monoclinic Gd2O3 (gadolinium oxide) (C2/m), using the In2O3 cell parameters | DFT-PBEsol | highest spin moment of any atom 6.803 μ_B
tetragonal GdCuOSe (P4/nmm) | HSEsol | highest spin moment of any atom 6.924 μ_B
CdMnTe2 (Pmm2) | AK13 (remark: not the ground state) | highest spin moment of any atom 4.537 μ_B
cubic Ba2FeTaO6 (barium iron tantalate) (Fm-3m) | PBEsol+U+SOC (remark: not the ground state) | highest spin moment of any atom 4.287 μ_B | max. abs. orbital moment on a single atom 0.018 μ_B
Zn2MnI6 (P-31m) | r²SCAN+rVV10 | highest spin moment of any atom 4.607 μ_B
cubic CeAu2Al (Fm-3m) | PBEsol+SOC | highest spin moment of any atom 0.322 μ_B | max. abs. orbital moment on a single atom 0.250 μ_B
trigonal LaRuBiO6 (P312) | DFT-r2SCAN | highest spin moment of any atom 1.462 μ_B
orthorhombic Ca2MnO3 (Immm) | rev-vdW-DF2+U | highest spin moment of any atom 4.573 μ_B
rhombohedral YFeO3 (yttrium orthoferrite) (R-3c), using the LaFeO3 cell parameters | DFT-HSE06 | highest spin moment of any atom 4.221 μ_B
monoclinic HfVI6 (C2/m), +0.75% (0001) biaxial strain | HSEsol | highest spin moment of any atom 2.699 μ_B
hexagonal MoVTe4 (P-6m2) | rVV10 | highest spin moment of any atom 1.008 μ_B
cubic ZnZrIrNi (F-43m), using the MgZrIrNi cell parameters | BLYP+SOC (remark: doubtful) | highest spin moment of any atom 0.000 μ_B